Simulation summary

According to rev-vdW-DF2//r2SCAN+rVV10, the reaction Ru(tmm)(CO)3 → Ru(tmm)(CO)2* + CO* (Ru(tmm)(CO)3 = tricarbonyl(trimethylenemethane)ruthenium) at a full inhibitor layer of butylamine (bound by BuNH2 → C4H10N* + ½ H2; 2.5 per nm²) on bare Ru(0001) (1.57 nm² cell) (remark: not checked against measurements; from a constrained structure, not a true saddle; the inhibitors move aside, over an unknown barrier; the top may be a constrained point on the way into the layer) has a transition-state energy (relative to the separated reactants) of 0.69 eV and a shift of the transition-state energy by the inhibitor (inhibited less uninhibited surface, each at its best site) of 4.02 eV. At the r2SCAN on r2SCAN+rVV10 geometries level, a substrate-free HfO2 film with a thickness of 6 cation layers, cut parallel to the (010) plane of the polar Pca21 crystal (polar axis c, with 2 H2O taken up on each face per 26 Å² cell) (remark: the same calculation in r2SCAN+rVV10 missed its lab check) shows a surface energy (mean of both faces, relative to the crystal and free H2O at 0 K) of -0.18 J/m2 and an energy change from the bare film (per H2O taken up, negative if favorable) of -1.859 eV. According to r²SCAN, H_O in low-density a-InGaZnO4 (5.24 g/cm³) (charge +1, with H bonded to Ga at 1.64 Å, Ga at 1.80 Å, and 2.67 Å from the nearest O) (remark: a learned potential made the glass; this method's wavenumbers just missed their lab check) has a highest harmonic wavenumber of H of 1627 cm-1 and a Bader charge of H of -0.45 e. According to r2SCAN-D4//ωB97X-D3(BJ), the gas-phase dissociative ionization e⁻ + MnMe2 → MnMe⁺ + CH3 + 2 e⁻ (remark: not checked against measurements) has a thermochemical threshold energy at 0 K of 9.13 eV.